Computed values

According to HSE06@PBE, rhombohedral KNbO3 (R3m) (+1% uniaxial strain along [0001]) has a theoretical smallest direct gap of 4.867 eV. At the DFT-PBEsol level, trigonal TiRuCN (P3m1) (remark: without LO-TO splitting) shows a top optical phonon of 737 cm⁻¹. At the EAM (force field) level, trigonal AgCuAl$_{3}$ (P3m1) (remark: without LO-TO splitting) shows a top optical phonon of 288 cm⁻¹. At the vdW-DF-cx level, zinc-blende CdSe (F-43m) (-1.6% biaxial strain in the (001) plane) shows an energy relative to the unstrained cell of 1.970 meV/atom and a mean in-plane stress, positive in tension of -0.634 GPa.